Calculated properties

Q: What does HSE06 hybrid DFT give for F on O's site next to Y on Hf's site in HfO2 in Pca21 (charge +1, spin 1/2, on the O site with 3 Hf at a mean 2.10 Å, about C1 symmetry, nucleus: O with 3 Hf at 2.04 to 2.28 Å, 2.39 Å from the atom with the most spin) (remark: the electron may be partly the host's own)?
A: The ¹⁷O hyperfine coupling (A$_{xx}$ + A$_{yy}$ + A$_{zz}$)/3 is -34.3 MHz, the uniaxial hyperfine constant b of the oxygen-17 nucleus (A∥ = a + 2b) is -41.0 MHz, the nuclear quadrupole coupling constant of ¹⁷O is -4.06 MHz, the EFG asymmetry parameter η is 0.52, the Voronoi spin population of the atom is 0.248 electrons and the net s-electron spin within the atom's projector augmented-wave sphere is 0.006 electrons.

Q: What does r2SCAN meta-GGA give for an O atom (bonded to 2 In and 2 Ga; 3.53 Å from the defect) at an O vacancy (charge 0; the missing O was bonded to 1 In and 3 Ga; nearest metals Ga at 1.4 Å, In at 2.0 Å, Ga at 2.3 Å, Ga at 2.6 Å and Ga at 3.5 Å) in non-crystalline In–Ga–Zn oxide with [In]:[Ga]:[Zn] = 1:2:1 (remark: such values missed their lab check; a learned potential made the glass; the sign means little, as η is near 1)?
A: The oxygen-17 quadrupolar coupling C_Q is -1.81 MHz and the EFG asymmetry parameter η is 0.97.

Q: What does HSE06 on r²SCAN geometries give for an O atom (bonded to 2 Ga and 1 Zn; 3.07 Å from the defect) at an O vacancy (charge 0; the missing O was bonded to 1 In, 1 Ga and 1 Zn; nearest metals Zn at 1.5 Å, In at 1.6 Å, Ga at 2.6 Å, Ga at 3.3 Å and In at 3.7 Å) in non-crystalline InGaZnO$_{4}$ formed by cooling at 3 kelvin per picosecond (remark: such values missed their lab check; a learned potential made the glass)?
A: The oxygen-17 quadrupolar coupling C_Q is -5.19 MHz.

Task: estimate the B3LYP-D4/C-PCM result for the intermediate in the aqueous oxidation of the Si-Si bond of SiH(SiH3)F-SiH3 (a cluster model of silicon) by peracetic acid with HF (3 further explicit waters, etchant at 1 mol/L, its parts already together, multistep oxidation; at this point: adduct).
Answer: Si–Si distance to the leaving group 2.358 Å, new Si–O bond length 2.009 Å and angle between the newly bound group and the leaving group at the reaction center 91 °

Q: What does DD-r²SCAN give for the C-H pair (C$_{\mathrm{O}}$–H$_{\mathrm{i}}$) in ordered Hf$_{0.5}$Zr$_{0.5}$O$_{2}$ in #7 (on the O sublattice with 2 Hf and 2 Zr neighbours, average bond length 2.19 Å, total magnetization 1 μB for q = -2 and 0 μB for q = -3, in a metastable structure at q = -2) (remark: one charge is never the lowest (negative U); the host also self-traps holes; such values missed their lab check)?
A: The vertical optical emission energy, defect to valence band, charge -3 before capture is 2.42 eV and the Franck-Condon photoionization energy for hole release from charge -2 is 4.41 eV.

Q: What does HISS give for N on O's site near the interface of amorphous HfO2 on amorphous InGaZn4O7 (4.0 Å into the amorphous InGaZn4O7 from interface 2, at a site bonded to 1 Ga + 2 Zn) (remark: one site in one model; the glass itself may hold the carrier; not converged with the cell's size; the same calculation in HSE06 missed its lab check)?
A: The E(+2/0) − E$_{V}$, with E$_{V}$ of amorphous InGaZn$_{4}$O$_{7}$ is 2.51 eV and the E(0/-1) − E$_{V}$, with E$_{V}$ of amorphous InGaZn$_{4}$O$_{7}$ is 2.70 eV.

Task: estimate the ωB97M-V/SMD//B3LYP-D4 result for the second transition state in the aqueous oxidation of the Si-Si bond of SiH(NH2)2-SiH3 (a cluster model of silicon-rich nitride) by HO2⁻ (3 further explicit waters, etchant at 1 mol/L, multistep oxidation; at this point: Si-O forms, Si-Si breaks and O-O breaks).
Answer: Wiberg bond order (WBO) of the silicon–silicon bond to the leaving group 0.68, intrinsic atomic orbital partial charge on the central silicon atom 1.25 e and IAO charge on the leaving Si 0.27 e

Q: What does TASK give for the Fe_Ga centre near the interface of Al$_{2}$O$_{3}$-capped GaN(0001) (3.4 Å inside GaN from interface 1, Al$_{2}$O$_{3}$/GaN on the (0001) Ga face) (remark: one site in one model; one charge is only metastable)?
A: The E$_{t}$ − E$_{v}$ (+1/0), GaN is -0.20 eV.

Q: What does r²SCAN+rVV10 give for the band of the Si-O stretch of OH bonded to Si (mixed with the bend of OH bonded to Si; motion of the slab's own bonds; the lower in wavenumber of 2 such; one mode per cell) at the reacting site after the step O-HfCl3* + H2O2 → O-HfCl2(OOH)* + HCl (earlier: HfCl4 binds at O-H and loses Cl as HCl) on OH-terminated α-cristobalite SiO$_{2}$(101) with 4.9 single Si-OH groups per nm² (1.6 nm² per periodic cell) (remark: not checked against measurements; the product may have lower forms)?
A: The IR intensity per cell with the field normal to the surface is 76 km/mol.

Q: What does ωB97M-V//ωB97X-D3(BJ) give for the gas-phase reaction Mo(N(CH3)2)4 + C6H5OH → Mo(OC6H5)(N(CH3)2)3 + HN(CH3)2 (second reactant: a molecular model of a phenolic hydroxyl; surface modeled: an oxidised carbon mask, or a resist)?
A: The Eckart transmission coefficient for the highest-energy transition state at 100 °C is 1, the Eckart transmission coefficient for the highest-energy transition state at 200 °C is 1, the Eckart transmission coefficient for the highest-energy transition state at 300 °C is 1 and the Eckart transmission coefficient for the highest-energy transition state at 400 °C is 1.

Task: estimate the rev-vdW-DF2 result for the band of the bend of OH bonded to Si (mixed with the Si-O stretch of OH bonded to Si; motion of the slab's own bonds; one mode per cell) at the reacting site before the step O-H* + SiMe3(NMe2) → O-SiMe3* + HNMe2 on Si$_{0.5}$Ge$_{0.5}$(100), dimers OH-terminated on Si and H-terminated on Ge, alternating sides along the row (1.2 nm² per periodic cell) (remark: one random arrangement of the alloy).
Answer: ω$_{harm}$ 858 cm⁻¹

Task: estimate the harmonic transition-state theory on RPBE//rev-vdW-DF2 result for the reaction MoCp(CO)2(NO)* + O* → Mo(cyclo[CCHCHCHCH])(CO)2(NO)* + OH* on Mo(110) precovered with 4.6 O per nm² (slab cell with a surface area of 1.75 nm²) (remark: the barrier may be too high, as the path starts above the reactants' lowest state; may be too fast, as any rise to the separated fragments isn't counted).
Answer: log10 of the forward rate constant in s⁻¹ at 200 °C, per site at unit coverages -17.7, log10 of the forward rate constant in s⁻¹ at 300 °C, per site at unit coverages -12.2 and log10 of the forward rate constant in s⁻¹ at 400 °C, per site at unit coverages -8.4